Computed values

WGeSi (Cm) by PBE → volume 14.6 Å³ per atom